formula  case  functional  remark  maximum total EI cross section [Å²]  energy of the electron-impact ionisation cross-section maximum [eV]
gaseous V(O)H3  name: trihydridooxovanadium  binary-encounter-Bethe (BEB) theory on Hartree-Fock orbitals with an ωB97M-V threshold  not checked against measurements; Hartree-Fock's electronic state may differ from DFT's  5.98  82
gaseous AlMe(dmae)  name: (2-dimethylaminoethoxo)(methyl)aluminium  binary-encounter-Bethe (BEB) theory on Hartree-Fock orbitals with an ωB97M-V threshold  not checked against measurements  19.7  74
gaseous SbEt  name: ethylantimony  binary-encounter-Bethe (BEB) theory on Hartree-Fock orbitals with an ωB97M-V threshold  not checked against measurements  10.9  58
gaseous GaMe2(NEtMe)  name: (ethylmethylamido)dimethylgallium  binary-encounter-Bethe (BEB) theory on Hartree-Fock orbitals with an ωB97M-V threshold  not checked against measurements  19.4  75
gaseous SiH2(NCO)  name: dihydrido(isocyanato)silicon  binary-encounter-Bethe (BEB) theory on Hartree-Fock orbitals with an ωB97M-V threshold  not checked against measurements  7.76  78
gaseous AuBr3  name: gold tribromide  binary-encounter-Bethe (BEB) theory on Hartree-Fock orbitals with an ωB97M-V threshold  not checked against measurements; its ionization threshold is unsure; Hartree-Fock's electronic state may differ from DFT's  16.0  68
gaseous Sn(NMe2)4  name: tetrakis(dimethylamido)tin (TDMASn)  binary-encounter-Bethe (BEB) theory on Hartree-Fock orbitals with an ωB97M-V threshold  not checked against measurements  34.7  75
gaseous Ni(NH2)2  name: diamidonickel  binary-encounter-Bethe (BEB) theory on Hartree-Fock orbitals with an ωB97M-V threshold  not checked against measurements; its ionization threshold is unsure; Hartree-Fock's electronic state may differ from DFT's  8.19  84